{"formula": "YSc2MgC", "sg": "No. 123", "xc": "r²SCAN", "yttrium 4d occupation number per atom": 2.3, "mean energy of the filled yttrium 4d states measured from the Fermi level [eV]": -1.44, "scandium 3d occupation number per atom": 1.8, "mean energy of the filled scandium 3d states measured from the Fermi level [eV]": -1.41, "carbon 2p occupation number per atom": 3.6, "mean energy of the filled carbon 2p states measured from the Fermi level [eV]": -2.22}
{"formula": "Sr2Au7Sn", "sg": "No. 115", "xc": "r²SCAN", "average volume of strontium atoms by Bader partitioning [Å³]": 19.0, "average volume of gold atoms by Bader partitioning [Å³]": 24.5, "average volume of tin atoms by Bader partitioning [Å³]": 22.0}
{"formula": "SrGe2As2", "sg": "P42mc", "xc": "r2SCAN+rVV10", "E(VB) − E(VB−1) [eV]": 1.09}
{"formula": "Sr2PdAg3Zn4", "sg": "No. 115", "xc": "r²SCAN", "D(EF) [per eV per atom]": 0.44}
{"formula": "K3CuO2", "sg": "P41212", "xc": "r²SCAN", "B0 [GPa]": 33}
{"formula": "BiNb2O6", "sg": "C2/m", "xc": "r²SCAN", "oxygen 2p occupation number per atom": 4.8, "mean energy of the filled oxygen 2p states measured from the Fermi level [eV]": -5.91}
{"formula": "Sr2CuIO6", "sg": "No. 87", "xc": "r²SCAN", "product of resistivity and electron mean free path along the least favourable axis [×10⁻¹⁶ Ω m²]": 159, "spin polarisation of the current [%]": 5}
{"formula": "KTl2NbS4", "sg": "No. 31", "xc": "r2SCAN+rVV10", "Vzz(K) [×10²¹ V/m²]": 0.96, "ηQ(K)": 0.54, "K quadrupolar coupling constant CQ (absolute value) [MHz]": 1.41, "highest nuclear quadrupole resonance frequency of potassium [MHz]": 0.736, "Vzz(Tl) [×10²¹ V/m²]": -13.0, "ηQ(Tl)": 0.50}
{"formula": "BaZn3", "sg": "No. 194", "xc": "r²SCAN", "Drude plasma frequency [eV]": 3.44, "rms band velocity at the Fermi level [×10⁵ m/s]": 4.91, "ρλ [×10⁻¹⁶ Ω m²]": 24.1, "lowest plasma frequency ωp [eV]": 1.56, "max. plasma freq. [eV]": 5.54, "electrical resistivity times electron mean free path (ρ·λ) for transport along the best axis [×10⁻¹⁶ Ω m²]": 10.6}
{"formula": "Sc5IrZn4", "sg": "No. 123", "xc": "r²SCAN", "interband contribution to ε2 at 3 eV": 9.9, "interband contribution to ε2 at 5 eV": 10}
{"formula": "Nb5Te8", "sg": "No. 12", "xc": "r2SCAN+rVV10", "ρ [g/cc]": 7.31}
{"formula": "Rb2KCoF6", "sg": "C2/m", "xc": "r2SCAN+U", "ρ [g/cc]": 3.71}